Crystal & Space group & Theory & Remark & Result \\
\hline
Nb2MoTe6 & C2/m & r²SCAN+rVV10 & - & reflectivity at 450 nm 41 %; reflectivity at 550 nm 42 %; reflectivity at 633 nm 41 %; reflectivity at 650 nm 40 % \\
NiSi$_{4}$P$_{4}$ & P1 & r²SCAN & - & reflectivity at 450 nm 44 %; reflectivity at 550 nm 44 %; reflectivity at 633 nm 42 %; reflectivity at 650 nm 42 % \\
Y$_{8}$SiSe$_{3}$S$_{4}$ & R-3m & r²SCAN & - & interband ε$_{2}$ at 3 eV 4.2; interband ε$_{2}$ at 5 eV 5.2 \\
Zr$_{13}$Zn$_{2}$ & P-1 & r²SCAN & metallic, and in good metals electrons carry most of the heat & bulk modulus divided by modulus of rigidity 2.45; speed of sound (longitudinal) 4.75 km s⁻¹; transverse speed of sound 2.44 km s⁻¹; mean acoustic wave velocity 2.74 km s⁻¹; Debye temp. 291 K; theoretical minimum κ$_{L}$ 0.68 W/m-K \\